When rubidium cyanate (No. 46) is calculated with HSE06, the calculated E$_g$ (direct) is 6.37 eV.